First-principles data

BaPdCu₂ in #160 | r2SCAN meta-GGA | C11: 117 GPa | C12: 46.6 GPa | C13: 23.2 GPa | C33: 98.0 GPa | C44: 9.8 GPa | C14: 3.6 GPa
BiSb3S6 in P21/m | r2SCAN+rVV10 | C44: 12.2 GPa | C55: 15.1 GPa | C66: 28.5 GPa | C15: 9.2 GPa | C25: 8.9 GPa | C35: 0.4 GPa
Sr₂Au₇Zn₁₂ in #174 | r2SCAN meta-GGA | C11: 111 GPa | C12: 76.6 GPa | C13: 70.8 GPa | C33: 111 GPa | C44: 28.8 GPa
Sc₂IrCu in #225 | r2SCAN meta-GGA | C11: 179 GPa | C12: 114 GPa | C44: 62.7 GPa